We ran HSE06 on r2SCAN geometries on an O atom (neighbours In at 2.11 Å (which has 5 O), In at 2.17 Å (4 O), In at 2.18 Å (6 O), In at 2.29 Å (6 O); 3.33 Å from the defect) at an O vacancy (charge +1; the missing O was bonded to 2 In and 1 Ga; nearest metals In at 1.8 Å, In at 2.1 Å, Ga at 2.6 Å, Ga at 3.2 Å and Ga at 3.4 Å) in amorphous indium gallium oxide with an atomic In:Ga ratio of 2:1 (remark: a learned potential made the glass; this form is never the stable one in HSE06) and found that its N_s↑ − N_s↓ in the atom's PAW sphere is 0.004 electrons and its α minus β p-electron population in the atom's PAW sphere is 0.041 electrons.